1. GaN capped with Si3N4 on its polar surfaces, N atom (bonded to 2 Si at 1.63 to 1.65 Å with an angle of 118°; 2.8 Å from the defect's centre; 3.5 Å into the amorphous Si3N4 from the interface at the Ga face (0001) of GaN) at an N vacancy (charge 0; spin moment 1 μB; 5.1 Å into the amorphous Si3N4 from the interface at the Ga face (0001) of GaN) in a stack: PBEsol ΔSCF on HSE06 geometries (remark: atoms' shifts narrowly missed their lab check; one small model of the interface; includes a wider rearrangement of the stack; atoms move off their sites; a lower structure may be missing) initial-state part of the N 1s shift (relative to the same atom without the defect) -1.51 eV, final-state (screening) part of the N 1s shift (relative to the same atom without the defect) -0.41 eV
2. hydroxylated hexagonal La2O3(0001), with 10.0 OH per nm², N atom (in C8H20N2OTa; bonded to C and Ta; accepting an H bond from O) of the adsorbed product of the step O-Ta(NtBu)(NEt2)2* + H2O → O-Ta(NtBu)(NEt2)(OH)* + HNEt2 (earlier: Ta(NtBu)(NEt2)3 binds at O-H and loses NEt2 as HNEt2), coverage 0.83 per nm²: r²SCAN ΔSCF on r²SCAN+rVV10 geometries (remark: not checked against measurements; one of several forms of this termination; the surface is metastable, as it has a lower form; the product may have lower forms) initial-state part of the N 1s shift (relative to N bonded to C and Ta in gaseous Ta(NtBu)(NEt2)3) -0.92 eV